DFT results

Crystal, Symmetry, Theory, Remark, Formation energy [eV atom⁻¹]
trigonal AlFeNAs, #156, PET-OMat-S (machine-learned potential), not the ground state, 0.03